First-principles data

Li2(N3)Cl [P-4m2] / PBE / density 1.51 g/cm^3 / cohesive energy 4.10 eV per atom
SrPd₅ [#191] / r2SCAN / density 9.24 g/cm^3 / cohesive energy 4.10 eV per atom / density of states at the Fermi energy 0.87 per eV per atom [measured: density 9.266 g/cm³ (Cu5Ca type)]
lithium orthogermanate [#15] / r2SCAN / density 2.79 g/cm^3 / cohesive energy 4.47 eV per atom
Li₃Ni₅Ge₂ [#166] / r2SCAN / density 6.91 g/cm^3 / ΔE vs. competing phases 44 meV per atom / cohesive energy 3.82 eV per atom / density of states at the Fermi energy 0.32 per eV per atom